Calculated properties

Ni5ScSb [No. 123] by DFT (r2SCAN) -> electrons per atom (filled shells, Sc 3d) 2.0, band centre from the Fermi level (filled shells, Sc 3d) -2.62 eV, electrons per atom (filled shells, Ni 3d) 8.9, band centre from the Fermi level (filled shells, Ni 3d) -1.94 eV, electrons per atom (filled shells, Sb 5s) 1.6, band centre from the Fermi level (filled shells, Sb 5s) -10.53 eV
Ga3Ir2Ca2 [No. 12] by DFT (r2SCAN) -> electrons per atom (filled shells, Ir 5d) 8.3, band centre from the Fermi level (filled shells, Ir 5d) -2.57 eV, electrons per atom (filled shells, Ga 4s) 1.3, band centre from the Fermi level (filled shells, Ga 4s) -6.68 eV, electrons per atom (filled shells, Ga 4p) 2.4, band centre from the Fermi level (filled shells, Ga 4p) -3.23 eV